Relaxed structures from a DFT study of interstitial Ag at the Zn core of the 30° Shockley partial in ZnS (F-43m)

They can include metastable forms and reference structures, such as a clean host or a free molecule. Learned potentials proposed many of the starting structures, and made any amorphous part.

The defect in the dipole's cell (AgS288Zn288, net moment 1 μB), relaxed in r2SCAN:
577
Lattice="20.4859 -18.6917 0.9476 19.2474 18.6917 -1.1336 0 0 15.2456" pbc="T T T"
Zn 12.673 9.662 -0.458
Zn 25.902 9.772 -0.525
S 12.698 12.025 -0.451
S 25.896 12.079 -0.484
S 21.555 5.835 -0.372
Zn 17.109 6.577 -0.368
Zn 23.734 6.641 -0.432
S 17.102 8.92 -0.396
S 23.714 8.959 -0.443
Zn 19.303 9.708 -0.393
S 19.317 12.044 -0.367
Zn 14.919 12.792 -0.374
Zn 21.522 12.845 -0.398
Zn 21.611 3.509 -0.295
S 21.554 15.175 -0.33
Zn 17.192 15.936 -0.286
Zn 19.599 0.388 -0.103
Zn 12.99 0.327 -0.027
Zn 17.552 -2.726 0.088
Zn 24.168 -2.725 0.127
S 15.386 -3.517 0.166
Zn 28.752 -5.944 0.3
S 28.76 -3.531 0.259
S 13.264 -6.649 0.36
Zn 11.034 -2.729 0.391
Zn 8.856 -5.833 0.558
S 8.839 -3.538 0.643
S 35.451 -3.551 0.653
Zn 31.137 -2.875 0.66
Zn 4.519 -2.705 0.748
S 37.789 -0.415 0.776
Zn 35.625 0.383 0.832
S 4.585 -0.373 0.854
Zn 2.427 0.411 0.923
Zn 29.292 0.649 0.897
S 31.36 -0.43 0.958
Zn 9.138 0.306 0.966
S 35.748 2.712 1
Zn 4.836 3.514 1.099
Zn 31.471 3.599 1.126
S 9.326 2.675 1.222
S 31.451 5.896 1.19
S 29.267 2.874 1.325
Zn 7.122 6.583 1.255
S 11.562 5.757 1.414
Zn 27.016 6.705 1.364
S 27.009 9.004 1.374
Zn 24.812 12.873 1.433
Zn 11.573 3.367 1.461
Zn 24.891 3.542 1.527
S 18.241 5.822 1.544
S 24.852 5.859 1.47
Zn 13.767 6.536 1.492
Zn 20.431 6.609 1.531
S 13.779 8.898 1.457
S 20.413 8.94 1.51
Zn 15.987 9.676 1.508
Zn 22.608 9.74 1.468
S 16.012 12.024 1.531
S 22.611 12.064 1.5
Zn 18.223 12.815 1.543
S 16.118 2.707 1.6
S 22.736 2.724 1.618
Zn 18.299 3.487 1.622
S 18.268 15.153 1.614
Zn 20.483 15.962 1.586
S 20.722 -0.398 1.816
S 27.368 -0.357 1.75
Zn 16.308 0.374 1.811
Zn 22.88 0.401 1.792
S 14.165 -0.412 1.883
S 23.085 -15.943 2.034
S 18.68 -3.506 2.001
S 25.36 -3.483 2.025
Zn 20.857 -2.727 1.981
Zn 18.71 -15.173 2.071
S 18.765 -12.842 2.136
S 25.375 -12.829 2.121
Zn 20.973 -12.053 2.106
S 20.988 -9.715 2.122
Zn 23.193 -8.943 2.127
S 16.554 -6.617 2.149
S 23.188 -6.598 2.086
Zn 18.739 -5.833 2.089
Zn 25.391 -5.838 2.127
Zn 14.256 -2.729 2.067
Zn 27.56 -2.707 2.085
Zn 14.412 -12.039 2.221
S 27.623 -9.743 2.193
Zn 16.584 -8.936 2.17
S 29.861 -6.635 2.243
S 14.392 -9.732 2.255
Zn 29.842 -9.011 2.29
Zn 12.157 -5.866 2.273
S 12.123 -3.581 2.26
Zn 9.97 -8.927 2.398
S 9.953 -6.628 2.447
Zn 32.096 -5.941 2.418
S 32.174 -3.58 2.555
S 5.58 -3.503 2.641
Zn 34.403 -2.771 2.58
Zn 7.795 -2.692 2.569
S 34.543 -0.429 2.749
Zn 38.892 0.395 2.69
S 1.326 -0.391 2.822
S 7.834 -0.386 2.751
Zn 5.707 0.408 2.765
Zn 32.428 0.452 2.873
Zn 34.71 3.531 2.92
S 5.931 2.748 3.005
S 32.496 2.757 3.031
Zn 8.203 3.432 3.114
Zn 30.347 6.678 3.108
Zn 28.132 3.622 3.24
S 8.221 5.806 3.168
S 28.143 5.916 3.244
Zn 10.449 6.531 3.305
S 10.461 8.906 3.26
Zn 25.9 9.773 3.289
S 25.895 12.08 3.329
S 12.763 2.667 3.408
S 26.011 2.746 3.437
S 14.91 5.801 3.409
S 21.552 5.837 3.438
Zn 17.107 6.577 3.443
Zn 23.732 6.641 3.376
S 17.102 8.92 3.416
S 23.713 8.96 3.368
Zn 12.677 9.653 3.363
Zn 19.302 9.709 3.417
S 12.707 12.01 3.382
S 19.317 12.044 3.444
Zn 14.923 12.787 3.442
Zn 21.522 12.847 3.413
S 19.438 2.718 3.539
Zn 14.95 3.45 3.484
Zn 21.609 3.511 3.513
S 21.555 15.176 3.482
Zn 17.201 15.934 3.534
Zn 26.169 0.436 3.616
S 10.929 -0.54 3.694
S 17.439 -0.4 3.731
S 24.03 -0.397 3.699
Zn 19.598 0.39 3.706
Zn 12.988 0.327 3.784
Zn 22.001 -15.166 3.944
S 22.006 -3.498 3.893
Zn 17.552 -2.726 3.898
Zn 24.196 -2.732 3.911
S 19.783 -15.962 3.971
S 22.064 -12.827 4.009
Zn 24.282 -12.056 4.025
Zn 17.687 -12.048 4.049
S 24.305 -9.707 4.035
Zn 19.883 -8.939 4.029
S 19.864 -6.607 3.996
S 26.529 -6.591 4.04
Zn 22.058 -5.835 3.985
S 15.386 -3.517 3.977
S 28.761 -3.441 4.023
S 15.485 -12.843 4.118
S 17.685 -9.723 4.071
Zn 26.521 -8.956 4.089
Zn 15.437 -5.832 4.057
Zn 28.739 -5.827 4.119
Zn 13.286 -8.954 4.169
S 13.263 -6.652 4.171
Zn 11.032 -2.729 4.201
S 11.078 -9.712 4.289
Zn 8.855 -5.834 4.37
Zn 30.99 -2.774 4.405
S 35.466 -3.558 4.481
S 8.838 -3.539 4.454
Zn 4.52 -2.704 4.559
S 37.8 -0.417 4.596
S 4.586 -0.372 4.667
S 31.203 -0.409 4.691
Zn 2.429 0.413 4.736
Zn 35.643 0.385 4.662
Zn 9.138 0.306 4.777
S 35.756 2.714 4.818
Zn 4.837 3.517 4.91
Zn 31.471 3.611 4.948
S 9.326 2.675 5.034
S 31.446 5.902 5.005
Zn 29.26 0.63 5.096
S 29.258 2.872 5.148
Zn 7.124 6.59 5.065
S 11.564 5.756 5.227
Zn 27.023 6.687 5.158
S 27.011 8.99 5.179
Zn 24.812 12.875 5.245
Zn 11.574 3.366 5.274
Zn 24.886 3.545 5.332
S 24.852 5.86 5.277
Zn 13.769 6.534 5.307
Zn 20.428 6.611 5.341
S 13.784 8.893 5.276
S 20.413 8.941 5.321
Zn 15.99 9.674 5.322
Zn 22.606 9.742 5.278
S 16.016 12.021 5.347
S 22.611 12.066 5.31
S 16.115 2.706 5.41
S 22.734 2.722 5.423
Zn 18.295 3.487 5.43
S 18.24 5.823 5.354
Zn 18.226 12.812 5.357
S 18.274 15.151 5.432
Zn 20.486 15.961 5.401
S 20.728 -0.397 5.62
S 27.321 -0.386 5.571
Zn 16.303 0.373 5.619
Zn 22.889 0.399 5.583
S 14.161 -0.413 5.692
S 23.086 -15.941 5.846
S 18.685 -3.505 5.81
S 25.359 -3.486 5.836
Zn 20.864 -2.726 5.784
Zn 18.716 -15.17 5.886
S 18.767 -12.84 5.948
S 25.376 -12.826 5.931
Zn 20.975 -12.051 5.918
S 20.989 -9.714 5.934
Zn 23.194 -8.942 5.937
S 23.188 -6.598 5.898
Zn 18.741 -5.832 5.899
Zn 25.391 -5.841 5.933
Zn 14.254 -2.73 5.877
Zn 27.566 -2.744 5.881
Zn 14.411 -12.038 6.033
S 27.624 -9.735 6.003
Zn 16.584 -8.935 5.981
S 16.555 -6.616 5.96
S 29.854 -6.613 6.04
S 14.392 -9.731 6.066
Zn 29.84 -8.988 6.094
Zn 12.156 -5.868 6.083
S 12.12 -3.583 6.07
Zn 9.969 -8.931 6.207
Zn 32.08 -5.894 6.218
S 9.952 -6.632 6.257
S 32.122 -3.53 6.3
Zn 34.363 -2.772 6.377
Zn 7.796 -2.691 6.38
S 5.58 -3.502 6.452
S 34.493 -0.425 6.543
Zn 38.897 0.395 6.508
S 1.33 -0.392 6.637
S 7.836 -0.386 6.563
Zn 5.708 0.409 6.576
Zn 32.36 0.426 6.611
Zn 34.699 3.524 6.731
S 5.932 2.749 6.816
S 32.483 2.737 6.838
Zn 8.204 3.435 6.924
Zn 30.346 6.683 6.924
S 8.222 5.809 6.978
Zn 28.116 3.639 7.061
S 28.14 5.925 7.056
Zn 10.449 6.539 7.114
S 10.459 8.915 7.064
Zn 25.902 9.77 7.092
S 25.896 12.078 7.137
S 12.764 2.665 7.22
S 26.001 2.751 7.246
S 14.913 5.798 7.223
S 21.551 5.838 7.247
Zn 23.729 6.646 7.181
S 17.105 8.917 7.229
S 23.712 8.963 7.177
Zn 12.672 9.67 7.169
Zn 19.305 9.707 7.231
S 12.696 12.032 7.18
Zn 14.917 12.793 7.249
Zn 21.524 12.845 7.225
S 19.433 2.717 7.347
Zn 14.952 3.448 7.298
Zn 21.603 3.512 7.317
Zn 17.11 6.575 7.256
S 19.321 12.042 7.257
S 21.558 15.174 7.296
Zn 17.187 15.935 7.339
Zn 26.139 0.445 7.433
S 10.93 -0.541 7.507
S 17.433 -0.401 7.537
S 24.011 -0.399 7.506
Zn 19.59 0.389 7.503
Zn 12.99 0.326 7.596
S 22.001 -3.5 7.703
Zn 17.549 -2.727 7.704
Zn 24.19 -2.734 7.715
S 19.786 -15.962 7.786
Zn 22.003 -15.165 7.756
S 22.065 -12.826 7.82
Zn 24.283 -12.056 7.836
S 24.305 -9.707 7.847
Zn 19.881 -8.942 7.839
S 19.861 -6.609 7.807
Zn 22.055 -5.838 7.795
S 15.384 -3.518 7.786
S 28.755 -3.444 7.828
S 15.479 -12.849 7.929
Zn 17.682 -12.051 7.86
S 17.682 -9.726 7.882
Zn 26.52 -8.956 7.899
S 26.527 -6.592 7.852
Zn 15.435 -5.833 7.867
Zn 28.738 -5.831 7.924
Zn 13.285 -8.953 7.981
S 13.262 -6.652 7.982
Zn 11.033 -2.73 8.013
S 11.077 -9.709 8.101
Zn 8.855 -5.834 8.18
Zn 30.993 -2.774 8.192
S 35.448 -3.55 8.278
S 8.838 -3.54 8.265
Zn 4.522 -2.704 8.372
S 37.778 -0.414 8.399
S 4.589 -0.372 8.478
S 31.177 -0.403 8.487
Zn 2.432 0.413 8.548
Zn 35.613 0.382 8.456
Zn 9.139 0.306 8.588
S 35.748 2.711 8.626
Zn 4.839 3.516 8.722
S 9.326 2.675 8.844
Zn 31.465 3.604 8.758
S 31.443 5.897 8.816
Zn 7.125 6.588 8.876
Zn 29.242 0.633 8.956
S 29.247 2.875 8.961
S 11.564 5.757 9.034
Zn 27.017 6.7 8.967
S 27.009 9 8.988
Zn 11.574 3.367 9.084
Zn 24.867 3.562 9.136
S 24.846 5.872 9.084
Zn 13.768 6.537 9.116
S 13.782 8.898 9.079
S 20.415 8.938 9.135
Zn 15.989 9.676 9.131
Zn 22.609 9.74 9.091
S 22.613 12.063 9.123
Zn 24.814 12.873 9.055
S 16.118 2.705 9.224
S 22.722 2.725 9.229
Zn 18.299 3.485 9.245
S 18.243 5.82 9.168
Zn 20.432 6.608 9.155
S 16.015 12.023 9.152
Zn 18.225 12.814 9.166
S 18.269 15.152 9.235
Zn 20.483 15.961 9.209
S 20.701 -0.401 9.423
S 27.294 -0.387 9.365
Zn 16.308 0.372 9.432
Zn 22.852 0.402 9.377
S 14.164 -0.413 9.505
S 18.673 -3.51 9.618
S 25.346 -3.489 9.647
Zn 20.847 -2.73 9.587
S 23.088 -15.942 9.657
Zn 18.71 -15.173 9.696
S 25.377 -12.827 9.743
Zn 20.972 -12.054 9.729
S 20.986 -9.717 9.745
Zn 23.192 -8.947 9.748
S 23.183 -6.601 9.709
Zn 18.736 -5.836 9.709
Zn 25.385 -5.846 9.742
Zn 14.256 -2.73 9.689
Zn 27.549 -2.743 9.672
S 18.763 -12.842 9.759
Zn 14.407 -12.04 9.845
S 27.625 -9.737 9.813
Zn 16.581 -8.938 9.792
S 16.55 -6.62 9.77
S 29.853 -6.614 9.848
S 14.388 -9.733 9.878
Zn 29.841 -8.991 9.902
Zn 12.156 -5.867 9.895
S 12.122 -3.582 9.882
Zn 9.969 -8.928 10.021
Zn 32.078 -5.888 10.025
S 9.952 -6.629 10.069
S 32.111 -3.52 10.106
Zn 34.359 -2.771 10.182
Zn 7.797 -2.692 10.192
S 5.582 -3.503 10.264
S 34.486 -0.425 10.349
Zn 38.89 0.394 10.308
S 1.325 -0.392 10.443
S 7.837 -0.386 10.375
Zn 5.709 0.408 10.389
Zn 32.353 0.425 10.408
Zn 34.692 3.523 10.54
S 5.932 2.748 10.628
S 32.477 2.737 10.648
Zn 8.204 3.433 10.736
Zn 30.344 6.682 10.737
S 8.222 5.807 10.789
Zn 28.1 3.654 10.862
S 28.132 5.941 10.863
Zn 10.45 6.533 10.923
S 10.461 8.908 10.87
Zn 25.901 9.773 10.906
S 25.896 12.08 10.949
S 12.765 2.667 11.031
S 25.981 2.776 11.044
S 14.912 5.8 11.032
Zn 23.732 6.641 11.002
S 17.104 8.919 11.04
S 23.714 8.959 10.991
Zn 12.674 9.666 10.975
Zn 19.304 9.708 11.042
S 12.701 12.028 10.98
Zn 21.523 12.845 11.036
Zn 14.953 3.45 11.109
Zn 21.61 3.508 11.138
S 21.554 5.834 11.062
Zn 17.11 6.576 11.067
S 19.318 12.043 11.067
Zn 14.921 12.792 11.056
S 21.555 15.175 11.105
Zn 17.19 15.935 11.146
Zn 26.063 0.477 11.165
S 19.439 2.715 11.163
S 10.931 -0.54 11.318
S 23.957 -0.401 11.298
Zn 19.596 0.387 11.326
S 17.437 -0.402 11.353
Zn 12.991 0.327 11.408
S 21.973 -3.51 11.509
Zn 17.55 -2.728 11.519
Zn 24.147 -2.732 11.502
S 19.784 -15.963 11.594
Zn 22.001 -15.167 11.566
S 22.063 -12.829 11.631
Zn 24.281 -12.06 11.647
S 19.853 -6.615 11.618
Zn 22.046 -5.847 11.605
S 15.385 -3.518 11.599
S 28.751 -3.45 11.625
S 15.476 -12.85 11.74
Zn 17.679 -12.054 11.671
S 17.679 -9.729 11.693
S 24.302 -9.711 11.658
Zn 26.519 -8.966 11.709
Zn 19.876 -8.946 11.65
S 26.523 -6.598 11.661
Zn 15.435 -5.833 11.679
Zn 28.736 -5.847 11.732
Zn 13.285 -8.953 11.793
S 13.262 -6.652 11.793
Zn 11.034 -2.729 11.825
S 11.077 -9.708 11.913
Zn 8.856 -5.833 11.992
Zn 31.006 -2.727 11.993
S 35.451 -3.552 12.079
S 8.839 -3.539 12.077
Zn 4.52 -2.705 12.182
S 37.786 -0.415 12.204
S 4.586 -0.373 12.289
S 31.14 -0.352 12.297
Zn 35.624 0.385 12.254
Zn 9.139 0.306 12.4
Zn 2.428 0.411 12.357
S 35.748 2.712 12.432
Zn 4.837 3.514 12.533
Zn 31.462 3.606 12.572
S 31.447 5.902 12.628
S 9.327 2.675 12.656
Zn 7.123 6.584 12.687
S 29.225 2.957 12.771
S 11.563 5.757 12.847
Zn 27.016 6.703 12.783
S 27.009 9.003 12.802
Zn 11.574 3.367 12.896
S 24.852 5.86 12.904
Zn 13.768 6.537 12.926
S 13.78 8.899 12.889
S 20.415 8.939 12.946
Zn 15.988 9.677 12.942
Zn 22.609 9.74 12.903
S 22.612 12.064 12.934
Zn 24.813 12.873 12.867
S 16.119 2.706 13.035
Zn 24.887 3.543 12.979
S 18.243 5.821 12.979
Zn 20.432 6.608 12.967
S 16.012 12.025 12.964
Zn 18.223 12.815 12.976
S 18.266 15.153 13.046
Zn 20.481 15.961 13.02
S 27.143 -0.363 13.092
Zn 29.196 0.754 13.093
S 22.733 2.721 13.052
Zn 18.3 3.485 13.057
S 20.716 -0.4 13.247
Zn 16.308 0.373 13.246
Zn 22.874 0.399 13.216
Zn 27.387 -2.77 13.344
S 14.165 -0.412 13.317
S 18.677 -3.509 13.434
Zn 20.853 -2.729 13.411
S 23.086 -15.943 13.468
Zn 18.709 -15.174 13.505
Zn 20.969 -12.058 13.54
S 23.168 -6.616 13.521
Zn 18.737 -5.835 13.523
S 25.26 -3.527 13.454
Zn 14.256 -2.729 13.501
S 18.761 -12.845 13.57
S 25.375 -12.829 13.554
S 20.98 -9.723 13.556
S 27.623 -9.741 13.625
Zn 23.184 -8.959 13.559
Zn 16.583 -8.937 13.604
S 16.552 -6.619 13.583
S 29.864 -6.632 13.645
Zn 25.373 -5.885 13.555
Zn 14.409 -12.038 13.657
S 14.391 -9.731 13.689
Zn 29.844 -9.011 13.71
Zn 12.157 -5.866 13.707
S 12.123 -3.581 13.694
Zn 9.969 -8.927 13.832
Zn 32.089 -5.904 13.827
S 9.953 -6.628 13.881
S 32.129 -3.534 13.904
Zn 34.38 -2.771 13.99
Zn 7.796 -2.692 14.003
S 5.581 -3.503 14.075
Zn 38.888 0.393 14.12
S 7.835 -0.386 14.186
S 34.525 -0.43 14.151
Zn 5.707 0.407 14.199
Zn 32.39 0.399 14.231
S 1.323 -0.392 14.255
Zn 34.691 3.519 14.349
Ag 29.41 -1.38 14.448
S 5.931 2.747 14.439
S 32.481 2.723 14.451
Zn 8.203 3.431 14.547
Zn 30.349 6.687 14.549
S 8.221 5.806 14.601
Zn 28.121 3.689 14.716
S 28.132 5.968 14.688
Zn 10.448 6.533 14.736
S 10.458 8.909 14.688
S 12.764 2.667 14.843
S 14.911 5.801 14.843
S 26.016 2.744 14.878
Zn 14.952 3.45 14.919
S 19.439 2.716 14.975
S 10.931 -0.539 15.13
S 23.991 -0.4 15.144
Zn 26.129 0.42 15.086
S 17.44 -0.4 15.166
S 21.988 -3.506 15.331
S 19.782 -15.964 15.404
Zn 21.999 -15.169 15.378
S 22.062 -12.83 15.443
S 19.856 -6.613 15.431
Zn 22.049 -5.843 15.423
Zn 17.68 -12.055 15.483
Zn 24.279 -12.063 15.459
S 17.68 -9.729 15.505
S 24.299 -9.715 15.47
Zn 26.515 -8.975 15.524
Zn 19.878 -8.945 15.464
S 26.52 -6.607 15.476
Zn 15.437 -5.831 15.491
S 15.479 -12.853 15.551
Zn 13.288 -8.95 15.605
S 11.08 -9.704 15.725
